- [Al(C5H9NO2)(OH)(H2O)4]2+ in water, octahedral, singlet, ligand bound by 1 carboxyl O, protonated at amine N; ligand, in any protonation state: L-prolinate: B3LYP-D4/C-PCM with no outer waters bond length from Al to the ligand's carboxyl O 1.894 Å, bond length from Al to hydroxide 1.775 Å, shortest bond length from Al to water 1.936 Å, longest bond length from Al to water 1.974 Å
- Al(C2H3O2)2(H2O)4⁺ (aq), octahedral, singlet, ligand bound by 2 carboxyl O; ligand, in any protonation state: acetate: B3LYP-D4/C-PCM with no outer waters bond length from Al to the ligand's carboxyl O 1.851 Å, shortest bond length from Al to water 1.927 Å, longest bond length from Al to water 1.956 Å
- aqueous [Al(C7H5O2)(H2O)5]²⁺, octahedral, singlet, ligand bound by 1 carboxyl O; ligand, in any protonation state: benzoate: B3LYP-D4/C-PCM with no outer waters bond length from Al to the ligand's carboxyl O 1.838 Å, shortest bond length from Al to water 1.889 Å, longest bond length from Al to water 1.939 Å
- Al(C4H5NO4)(H2O)3⁺ (aq), octahedral, singlet, ligand bound by 1 amine N and 2 carboxyl O; ligand, in any protonation state: iminodiacetate: B3LYP-D4/C-PCM with no outer waters bond length from Al to the ligand's carboxyl O 1.846 Å, bond length from Al to the ligand's amine N 2.013 Å, shortest bond length from Al to water 1.916 Å, longest bond length from Al to water 1.975 Å
- [Al(C3H7NO2)(OH)(H2O)4]2+ in water, octahedral, singlet, ligand bound by 1 carboxyl O, protonated at amine N; ligand, in any protonation state: L-alaninate: B3LYP-D4/C-PCM with no outer waters bond length from Al to the ligand's carboxyl O 1.893 Å, bond length from Al to hydroxide 1.775 Å, shortest bond length from Al to water 1.938 Å, longest bond length from Al to water 1.975 Å